Calculated properties

With PBEsol, we obtain for a neutral N vacancy in Sc9Al3N2 in P-3m1 (28-atom cell, from the pure elements) a formation energy of 4.79 eV.